Calculated properties

Task: estimate the r²SCAN result for Be on B's site next to a vacancy of N in h-BN in P63/mmc (at the measured lattice, charge -2).
Answer: net Bader charge of one boron atom located 3.3 Å from the centre of the defect 2.21 e, net Bader charge of one boron atom located 3.5 Å from the centre of the defect 2.19 e and net Bader charge of one nitrogen atom located 3.7 Å from the centre of the defect -2.23 e

Task: estimate the r2SCAN on r2SCAN+rVV10 geometries result for a B atom (bonded to 3 I, and to O of the surface) of intact adsorbed BI3 on (101) surface of α-cristobalite SiO2 with a single-silanol density of 4.9 nm⁻² (surface coverage 0.61 nm⁻²).
Answer: ground-state q_Bader(B) 1.03 e, QTAIM charge of B in the presence of the core hole, including the hole's charge 0.06 e and adsorbate Bader electron gain in the core-hole state (overstates charge transfer) 0.34